DFT results

r²SCAN run on Sc3Ir2Hg3 (P-62m) finished: incompressibility = 112 GPa
GGA-PBEsol run on PbZnS2 (P4/mmm, no. 123), at the lattice parameters of PbZnSe2 finished: N(E) within ~0.2 eV of EF = 0.212 states/eV per atom, Fermi-surface average of vF = 6.679 10⁵ m/s
PET-OMat-S (machine-learned potential) run on ZrMoWN3 (Imm2, no. 44) finished: cell volume per atom = 11.5 A^3/atom
GGA-PBEsol run on CsS3Cl (R3m, no. 160) (remark: doubtful) finished: electron band mass = 4.73 m0
r²SCAN run on Cu4In3Sn3 (P3m1, no. 156) finished: enthalpy of formation = 0.01 eV/atom
GGA-PBEsol run on TaNi2 (Fd-3m, no. 227) finished: enthalpy of formation = -0.26 eV/atom
r²SCAN run on ZrV2Te4 (Cm, no. 8) (remark: doubtful: the gap is so narrow that the bands may be crossed or inverted) finished: calculated direct gap Eg,dir = 0.187 eV
r²SCAN run on Sc2Ni9Ga (P4/mmm), -1.2% biaxial strain in the (001) plane (remark: doubtful) finished: cell volume per atom = 11.8 A^3/atom